formula & space group & functional & density of states at the Fermi energy [per eV per atom] \\
\hline
monoclinic Sn$_5$Ni$_2$Mg$_4$ & P2/m & r2SCAN & 0.34 \\
tetragonal Al$_3$ZnPt$_4$La$_2$ & P-4m2 & r2SCAN & 0.74 \\
monoclinic Pt$_4$Ni$_5$Fe$_2$ & C2/m & r2SCAN & 0.83 \\
orthorhombic In$_5$PdCa$_6$ & Immm & r2SCAN & 0.52 \\
rhombohedral Al$_3$Pd$_3$Mg & R-3m & r2SCAN & 0.41 \\
Sc2Zn4Al3 & Cmce & r2SCAN & 0.59 \\
YSc2Zn9 & R-3m & r2SCAN & 0.56 \\
tetragonal RuNiCaGe$_2$ & I-4m2 & r2SCAN & 0.32 \\
monoclinic Ni$_{11}$Mg & C2/m & r2SCAN & 0.96 \\
tetragonal AlZn$_2$Cr & P4/mmm & r2SCAN & 0.28 \\
orthorhombic Sn$_2$Nb$_3$Ti$_3$ & Pmm2 & r2SCAN & 1.10 \\
orthorhombic InNiCa & Pnma & r2SCAN & 0.54 \\
TmFe2O4 & C2/m & r²SCAN+U & 0.15 \\
orthorhombic Al$_5$Cu$_3$La & Cmcm & r2SCAN & 0.21 \\
V3Mo2Pd & P4/mmm & r2SCAN & 0.73 \\
tetragonal CoHf$_4$Ge & I422 & r2SCAN & 0.69 \\
orthorhombic Ga$_2$ZnBaSi & Imm2 & r2SCAN & 0.20 \\
Ca2MgNi2 & Immm & r2SCAN & 0.48 \\
tetragonal Ir$_2$USi$_2$ & I4/mmm & r2SCAN & 0.38 \\
orthorhombic CuOsZr$_3$ & Cmcm & r2SCAN & 0.80 \\
tetragonal Pd$_2$RhCoAs$_2$ & P-4m2 & r2SCAN & 0.16 \\
CaZrSb & P4/nmm & r²SCAN+rVV10 & 0.27 \\
tetragonal ordered LaRhGe$_{0.5}$Si$_{0.5}$ & P4mm & r2SCAN & 0.45 \\
Nb6Mo3Mn & P21/m & r2SCAN & 0.77 \\
monoclinic Bi$_2$AuPtBa & P2$_1$/m & r²SCAN+rVV10 & 0.31 \\
orthorhombic Pt$_5$VTi$_2$ & Ibam & r2SCAN & 0.64 \\
monoclinic Bi$_2$AuAgCa$_2$ & Pm & r²SCAN+rVV10 & 0.035 \\
cubic RhFe$_2$Ge & F-43m & r2SCAN & 0.56 \\
Ti5Sb3 & Pnma & r2SCAN & 0.70 \\
orthorhombic Ag$_3$Zr & Pmmn & r2SCAN & 0.65 \\
orthorhombic Al$_3$Pd$_2$Ca & Cmcm & r2SCAN & 0.39 \\
tetragonal Rh$_4$NiCa$_2$Sb$_3$ & P-4m2 & r2SCAN & 0.60 \\